Computed values

r2SCAN meta-GGA run on DyAl3 (Pm-3m, cubic) finished: DOS(EF) = 0.27 per eV per atom
r2SCAN meta-GGA run on Mg3NiAg2 (P4/mmm, tetragonal) finished: shear modulus of elasticity = 34.7 GPa, E = 90.5 GPa, Poisson's coefficient ν = 0.30, density ρ = 5.79 g/cc, B = 76.6 GPa, AU = 2.3
r2SCAN meta-GGA run on La4CoRu3Si4 (P-4m2, tetragonal) finished: La 5d PDOS at EF (states/eV/La atom) = 1.03, La 4f PDOS at EF (states/eV/La atom) = 0.074, Co 3d PDOS at EF (states/eV/Co atom) = 0.33, Ru 4d PDOS at EF (states/eV/Ru atom) = 0.44, Si 3p PDOS at EF (states/eV/Si atom) = 0.22
r²SCAN+U run on Mg2CrNb2O8 (C2/c) finished: effective mass of holes in the b direction = 8.7 m_0, effective mass of holes at an angle of 24° to [10−1] = 16 m_0
r²SCAN+rVV10 run on La4GeBiTe2 (P2/m, monoclinic) finished: number of 5d electrons per lanthanum atom in filled states = 2.0, number of 4f electrons per lanthanum atom in filled states = 0.2, band center ε_4f − EF of occupied La states = -1.88 eV, number of 4s electrons per germanium atom in filled states = 1.4, band center ε_4s − EF of occupied Ge states = -7.65 eV, number of 4p electrons per germanium atom in filled states = 3.1
r²SCAN+rVV10 run on Ca8SnN2 (Immm, orthorhombic) (remark: metallic, and in good metals electrons carry most of the heat) finished: Pugh's ductility index (B/G) = 1.41, speed of longitudinal sound waves = 5.10 km/s, transverse wave speed cT = 3.08 km/s, average sound velocity = 3.40 km/s, ΘD = 334 K, minimum lattice thermal conductivity = 0.68 W/(m·K)
r2SCAN meta-GGA run on Ca2RhGa3 (P6_3/mmc, hexagonal) finished: Drude plasma frequency = 4.05 eV, root-mean-square Fermi velocity = 5.50 ×10⁵ m/s, resistivity–mean free path product (ρλ) = 17.2 ×10⁻¹⁶ Ω m², ωp,min = 3.70 eV, maximum plasma energy ħω_p = 4.22 eV, ρ × λ (best axis) = 15.4 ×10⁻¹⁶ Ω m²
r²SCAN+rVV10 run on Sr2LaAl2Sb4 (C2/m, monoclinic) finished: unsigned quadrupole coupling constant (QCC) of La = 33.3 MHz, highest NQR transition frequency for La = 7.09 MHz, Vzz at the Al nucleus = -1.34 ×10²¹ V/m², aluminum electric field gradient (EFG) asymmetry parameter = 0.19, unsigned quadrupole coupling constant (QCC) of Al = 4.75 MHz, highest NQR transition frequency for Al = 1.42 MHz
r2SCAN meta-GGA run on YPt2GaGe (P4/nmm, tetragonal) finished: number of 4p electrons per gallium atom in filled states = 2.4, band center ε_4p − EF of occupied Ga states = -3.65 eV, number of 4s electrons per germanium atom in filled states = 1.4, band center ε_4s − EF of occupied Ge states = -9.47 eV, number of 4p electrons per germanium atom in filled states = 2.8, band center ε_4p − EF of occupied Ge states = -4.34 eV
r2SCAN meta-GGA run on Ba8ZrTi7O24 (I4mm, tetragonal) finished: average volume of barium atoms by Bader partitioning = 20.7 Å3, average volume of zirconium atoms by Bader partitioning = 9.8 Å3, average volume of titanium atoms by Bader partitioning = 7.1 Å3, average volume of oxygen atoms by Bader partitioning = 12.6 Å3
r²SCAN+rVV10 shifted to the HSE06 gap run on Rb2BaThSe4 (P2/m, monoclinic) finished: refractive index in the long-wavelength limit = 2.19, clamped-ion dielectric permittivity ε(∞) = 4.78, refractive index at a wavelength of 589 nm = 2.32, Δn (long-wavelength limit) = 0.123, double refraction for 589 nm light = 0.162, direct absorption edge (α = 1 μm⁻¹) = 3.35 eV
r²SCAN+U+rVV10 run on Tl3MnCl7 (P4/mbm, tetragonal) finished: mean Bader effective charge QB of Tl = 0.81 e, mean Bader effective charge QB of Mn = 1.64 e, mean Bader effective charge QB of Cl = -0.58 e
r2SCAN meta-GGA run on HgPdRh2O6 (Cmmm, orthorhombic) finished: bulk resistivity times mean free path along the axis where the product is largest = 48.4 ×10⁻¹⁶ Ω m², spin polarization P of the electric current = -18 %
r2SCAN meta-GGA run on Sr4AgAu (P4/mmm, tetragonal) finished: Sr 4d PDOS at EF (states/eV/Sr atom) = 0.89, Ag 4d PDOS at EF (states/eV/Ag atom) = 0.019, Au 5d PDOS at EF (states/eV/Au atom) = 0.025
r2SCAN meta-GGA run on IrZn13 (C2/m, monoclinic) finished: number of 5d electrons per iridium atom in filled states = 8.6, band center ε_5d − EF of occupied Ir states = -3.36 eV, number of 3d electrons per zinc atom in filled states = 10, band center ε_3d − EF of occupied Zn states = -7.98 eV
r2SCAN meta-GGA run on Y2Te4O11 (C2/c, monoclinic) finished: electron effective mass = 2.30 m_0